DFT results

formula; space group; case; functional; remark; result
CdZn3O4; No. 8; uniaxial strain ∥ [100]: +1%; GLLB-SC; -; hole conductivity effective mass (directional harmonic mean) 0.591 m₀
Sb4S4BrI3; Pm; +1% uniaxial strain along [001]; PBE+D3(BJ); -; "hole conductivity effective mass (directional harmonic mean) 1.093 m₀; strain energy per atom 0.189 meV/atom; uniaxial stress σ (positive in tension) 0.234 GPa"
dolomite-type MgCdC2O6; No. 148; -; PBE; doubtful; hole conductivity effective mass (directional harmonic mean) 2.985 m₀
GaTaO4 (gallium tantalate); No. 152; -; LDA; doubtful; hole conductivity effective mass (directional harmonic mean) 5.049 m₀
W2MoO9; No. 164; ε_biax = +2.4% in the (11-20) plane, all other strains zero; r2SCAN; doubtful; hole conductivity effective mass (directional harmonic mean) 1.775 m₀
TiSiC2; No. 160; -; rSCAN; -; hole conductivity effective mass (directional harmonic mean) 1.398 m₀
InGa2P3; No. 119; uniaxial strain ∥ [100]: -1.2%; rev-vdW-DF2; -; "hole conductivity effective mass (directional harmonic mean) 0.154 m₀; strain energy per atom 1.142 meV/atom; uniaxial stress σ (positive in tension) -1.341 GPa"
Hf3ZrO8; No. 111; uniaxial strain ∥ [001]: -1%; r2SCAN; doubtful: two programs disagree under PBEsol; hole conductivity effective mass (directional harmonic mean) 1.697 m₀